a learned potential, harmonic, on a structure that the potential relaxed and DFT didn't predicts that Ca$_{2}$SiO$_{4}$ (calcium orthosilicate) in P2$_{1}$/c has a MLIP-predicted lowest ω$_{opt}$(Γ) (< 0 if imaginary) of 69 cm⁻¹, a maximum phonon frequency at Γ from a machine-learned interatomic potential (no NAC) of 1075 cm⁻¹, a lowest cell-doubling zone-boundary phonon frequency (MLIP, imaginary modes shown as negative) of -49 cm⁻¹, a frequency of the most unstable phonon mode with a machine-learned interatomic potential (negative, or 0 if all modes are stable) of -49 cm⁻¹ and an upper limit of the phonon spectrum predicted by an ML potential of 1088 cm⁻¹. a learned potential, harmonic, on a structure that the potential relaxed and DFT didn't predicts that Na5C2H3Cl5 in P2/m has a MLIP-predicted lowest ω$_{opt}$(Γ) (< 0 if imaginary) of 15 cm⁻¹, a maximum phonon frequency at Γ from a machine-learned interatomic potential (no NAC) of 3053 cm⁻¹, a lowest cell-doubling zone-boundary phonon frequency (MLIP, imaginary modes shown as negative) of 4 cm⁻¹, a frequency of the most unstable phonon mode with a machine-learned interatomic potential (negative, or 0 if all modes are stable) of 0 cm⁻¹, an upper limit of the phonon spectrum predicted by an ML potential of 3055 cm⁻¹ and an average phonon frequency from a machine-learning interatomic potential of 553 cm⁻¹. PET-MAD, harmonic (on a structure that the potential relaxed and DFT didn't) predicts that NaAlGe$_{3}$O$_{8}$ in Cm has a MLIP-predicted lowest ω$_{opt}$(Γ) (< 0 if imaginary) of -45 cm⁻¹, a maximum phonon frequency at Γ from a machine-learned interatomic potential (no NAC) of 853 cm⁻¹, a lowest cell-doubling zone-boundary phonon frequency (MLIP, imaginary modes shown as negative) of -44 cm⁻¹, a frequency of the most unstable phonon mode with a machine-learned interatomic potential (negative, or 0 if all modes are stable) of -45 cm⁻¹ and an upper limit of the phonon spectrum predicted by an ML potential of 879 cm⁻¹. PET-MAD, harmonic (on a structure that the potential relaxed and DFT didn't) gives K$_{2}$Cu$_{9}$S$_{6}$ in Cm (element: Cu) a MLIP-predicted lowest ω$_{opt}$(Γ) (< 0 if imaginary) of 23 cm⁻¹, a maximum phonon frequency at Γ from a machine-learned interatomic potential (no NAC) of 321 cm⁻¹, a lowest cell-doubling zone-boundary phonon frequency (MLIP, imaginary modes shown as negative) of -20 cm⁻¹, a frequency of the most unstable phonon mode with a machine-learned interatomic potential (negative, or 0 if all modes are stable) of -20 cm⁻¹ and an upper limit of the phonon spectrum predicted by an ML potential of 328 cm⁻¹. PET-MAD, harmonic, on a structure that the potential relaxed and DFT didn't gives RbLaO$_{2}$ in R-3m a MLIP-predicted lowest ω$_{opt}$(Γ) (< 0 if imaginary) of 55 cm⁻¹, a maximum phonon frequency at Γ from a machine-learned interatomic potential (no NAC) of 399 cm⁻¹, a lowest cell-doubling zone-boundary phonon frequency (MLIP, imaginary modes shown as negative) of 34 cm⁻¹, a frequency of the most unstable phonon mode with a machine-learned interatomic potential (negative, or 0 if all modes are stable) of 0 cm⁻¹, an upper limit of the phonon spectrum predicted by an ML potential of 482 cm⁻¹ and an average phonon frequency from a machine-learning interatomic potential of 194 cm⁻¹. a learned potential, harmonic, on a structure that the potential relaxed and DFT didn't gives InAlO3 in R3m a MLIP-predicted lowest ω$_{opt}$(Γ) (< 0 if imaginary) of 191 cm⁻¹, a maximum phonon frequency at Γ from a machine-learned interatomic potential (no NAC) of 686 cm⁻¹, a lowest cell-doubling zone-boundary phonon frequency (MLIP, imaginary modes shown as negative) of 94 cm⁻¹, a frequency of the most unstable phonon mode with a machine-learned interatomic potential (negative, or 0 if all modes are stable) of 0 cm⁻¹, an upper limit of the phonon spectrum predicted by an ML potential of 789 cm⁻¹ and an average phonon frequency from a machine-learning interatomic potential of 420 cm⁻¹.